Calculated properties

Crystal, Symmetry, Case, Theory, Remark, Result
(010) monoclinic Rb5H3Cl2 surface, "C2/m, No. 12", t_film = 8.7 Å, HSE06, "doubtful: the cells may differ in a second way, such as a distortion that only some of them made, so their differences needn't come from the stated change", computed smallest direct gap 3.560 eV
trigonal Na2H6PtO6, "P-3, No. 147", "sheet, 2-layer", r2SCAN+rVV10, -, computed smallest direct gap 3.352 eV
CoPS, P21/c, "(010) surface, 13.4 Å film", HSE06, -, computed smallest direct gap 0.971 eV
LaOH, R-3m, "(11-20) surface, 8.0 Å film", HSE06, -, computed smallest direct gap 3.875 eV
monoclinic W2S3Te, "P2/m, No. 10", -, HISS, -, computed smallest direct gap 1.868 eV; hole eff. mass (directional harmonic avg.) 0.737 mₑ
tetragonal CsLiCdTe2, "I-4m2, No. 119", -, N12-SX, -, computed smallest direct gap 2.370 eV
(100) monoclinic RbAuSeS2 surface, "C2/c, No. 15", t_film = 9.1 Å, sX-LDA, "doubtful: the cells may differ in a second way, such as a distortion that only some of them made, so their differences needn't come from the stated change", computed smallest direct gap 2.110 eV
(100) monoclinic In3P2As surface, "C2, No. 5", t_film = 6.3 Å, HSE06, -, computed smallest direct gap 1.241 eV
(001) orthorhombic SrNiO3 surface, "Pnma, No. 62", t_film = 5.3 Å, HISS, -, computed smallest direct gap 1.881 eV
KNaGe2As2, -, "(11-20) film, about 8 Å thick, with In for the outermost Na", HSE06, -, computed smallest direct gap 1.020 eV
BaSn2Te3, P-1, "(010) surface, 20.9 Å film", LDA, -, computed smallest direct gap 0.531 eV
(100) orthorhombic Cd3Hg2Te5 surface, "Imm2, No. 44", t_film = 6.9 Å, PBEsol, -, computed smallest direct gap 1.173 eV
GaNbO4, Pnc2, "(010) surface, 7.0 Å film", HSE06, -, computed smallest direct gap 4.868 eV
(11-20) hexagonal LiSrP surface, "P63/mmc, No. 194", t_film = 10.9 Å, HSE06, -, computed smallest direct gap 1.557 eV
(11-20) rhombohedral NaYTl2Cl6 surface, "R-3, No. 148", t_film = 15.0 Å, HISS, -, computed smallest direct gap 5.149 eV
monoclinic Cu2CdGeSeTe3, "Cm, No. 8", -, HSE06, -, computed smallest direct gap 0.742 eV